DFT results

Within LDA, γ-platinum dibismuthide is found to have a DOS near EF (about ±0.4 eV) of 0.415 states/eV per atom. TaSiC2 (P3m1, No. 156) was studied in PET-OMAD-S (machine-learned potential) (remark: without LO-TO splitting), where its top zone-centre optical mode equals 828 cm⁻¹. Within PBE, NaAgClBr (R3m, No. 160) ((0001)-plane biaxial strain: +2%) is found to have a mean atomic volume of 24.8 A^3/atom. Na2BiVO6 (R3, No. 146) was studied in MACE-MPA-0 (machine-learned potential), where its arithmetic mean of the Voigt and Reuss shear moduli equals 29.10 GPa, its E_VRH equals 78.25 GPa, its elastic stiffness c11 equals 156.2 GPa, its elastic stiffness c12 equals 72.75 GPa, its elastic stiffness c13 equals 50.09 GPa and its elastic stiffness c33 equals 113.2 GPa.